First-principles data

## wurtzite AlN in P63mc, O on N's site next to Sc on Al's site, charge -1, Cs symmetry
r²SCAN results
⟨d(O–Al)⟩ over 2 Al neighbors of the defect O: 1.776 Å
total spin magnetic moment: 0 Bohr magnetons

## elementary step CH3CH(CH3)NCH2* + * → CH3CH(CH3)NCH* + H* on NiAl(100) with Al termination
rev-vdW-DF2 results
remark: this method missed its lab check
activation energy (Ea) relative to the adsorbed reactant state: 0.65 eV
transition-state energy referenced to the vapor-phase reactant: -2.10 eV

## H-terminated Si0.5Ge0.5(100)-(2×1) with one H per dimer atom, etch step (*Ge)(*Si)(*SiH)GeH + H(g) → (*Ge)(*SiH)GeH2 + *Si• (H• breaking the Ge-Si back bond, from the Ge side), at a site with one Ge that starts bonded to H at 1.54, Si at 2.40, Si at 2.46 and Ge at 2.44 Å, whose 2.40 Å bond breaks, 1.22 nm² cell
r2SCAN+rVV10 results
remark: not checked against measurements; one random arrangement of the alloy
reaction energy from separated reactants to product: -0.89 eV

## monoclinic HfO2, pair made of a zirconium-on-hafnium substitution and a calcium-on-hafnium substitution, charge -1, spin 1/2, about C1 symmetry, nucleus: Hf with 7 O at 2.03 to 2.27 Å, 3.99 Å from the atom with the most spin
DD-PBE0 on HSE06 geometries results
remark: this charge is never the stable one; the isotropic part lacks core polarization
Hf-177 isotropic HFCC: 8.25 MHz
¹⁷⁷Hf anisotropic hyperfine parameter b (A∥ = a + 2b): 3.48 MHz

## Os_1 on monolayer MoSe2
rev-vdW-DF2 results
remark: the same calculation in r2SCAN+rVV10 missed its lab check on metal adatoms; the adatom is metastable, as it's lower once it enters or rearranges the surface
ΔE_ads from the free atom (negative = exothermic): -2.709 eV

## amorphous GaZnO_x (Ga/Zn = 1/1), O atom (bonded to 1 Ga and 2 Zn; 2.97 Å from the defect) at interstitial H (charge -1; as H on metal; nearest metals Zn at 1.6 Å, Zn at 1.7 Å, Ga at 3.2 Å, Ga at 3.2 Å and Ga at 3.5 Å)
r²SCAN results
remark: not checked against measurements; a learned potential made the glass; usually not the lowest form at this charge; includes a lasting rearrangement of the glass; without the cell's charged background, about 0.2 eV higher per unit of positive charge; with the core hole its sign may differ
O 1s binding energy shift in the initial-state approximation, relative to the O mean in the pristine film: -0.26 eV
initial-state O 1s core-level binding energy shift relative to the same atom in the defect-free structure: 0.06 eV

## the reaction cyclo[CCCH2CH2CH(O)CCH2CH]* → cyclo[CCCH2CH2CH(O)CCHCH]* + H* on Ir(100)
harmonic transition-state theory on rev-vdW-DF2 results
remark: this method missed its lab check on barriers
base-10 logarithm of the forward reaction rate constant in s⁻¹ at 200 °C: 8.3
base-10 logarithm of the forward reaction rate constant in s⁻¹ at 300 °C: 9.2
base-10 logarithm of the forward reaction rate constant in s⁻¹ at 400 °C: 9.9
300 °C reverse rate constant per site at unit coverages, log10(k/s⁻¹): 6.4

## fluorine substituting for sulfur in a free-standing black-phosphorus-like puckered SnS monolayer
HSE06 results
remark: such values missed their lab check
(-/+) defect level above the top of the valence band: 1.58 eV
(-/+) defect level below the bottom of the conduction band: 0.65 eV
absolute (+1/-1) transition level (vacuum level = 0): -3.63 eV

## ordered Hf0.5Zr0.5O2 in Pc, pair made of a titanium-on-hafnium substitution and a carbon-on-oxygen substitution, polar orthorhombic phase, Hf and Zr in alternate (001) planes, charge -1, spin 1/2, on the O site with 2 Hf and 1 Zr at a mean 2.11 Å, about C1 symmetry, nucleus: Zr with 6 O at 2.03 to 2.32 Å and 1 C at 2.27 Å, 2.27 Å from the atom with the most spin
DD-PBE0 on HSE06 geometries results
remark: not checked against measurements; this charge is never the stable one
CQ(⁹¹Zr): 18.0 MHz

## CO adsorbed on chlorinated α-Al2O3(0001), with 5.1 terminal Cl and 5.1 bridging OH per nm², coverage 0.73 per nm², intact
r2SCAN+rVV10 results
shortest nonbonded C···H distance between adsorbate C and surface H: 2.02 Å
largest change in C-O bond length on adsorption: -0.004 Å

## diamond cubic Si in Fd-3m, Au on Si's site next to In on Si's site, charge +1, spin 1/2, about Cs symmetry, nucleus: Si with 3 Si at 2.34 to 2.35 Å and 1 Au at 2.40 Å, with the most spin
HSE06 results
site spin magnetisation (Voronoi-cell integration): 0.209 electrons
integrated s spin density inside the atomic PAW sphere: 0.008 electrons
Np↑ − Np↓ in the atom's PAW sphere: 0.086 electrons
Nd↑ − Nd↓ in the atom's PAW sphere: 0.001 electrons

## rutile (TiO2), iridium-on-titanium substitution, charge +2, spin 3/2, about D2h symmetry, nucleus: O with 1 Ir at 1.94 Å and 2 Ti at 2.01 to 2.02 Å, 1.94 Å from the atom with the most spin, mean of 2 alike
PBEsol on HSE06 geometries results
isotropic hyperfine interaction with the oxygen-17 nucleus: -0.23 MHz
A_dip(¹⁷O) (A∥ = A_iso + 2A_dip): -2.83 MHz
eQV_zz/h at the ¹⁷O nucleus: -4.97 MHz
site spin magnetisation (Voronoi-cell integration): 0.107 electrons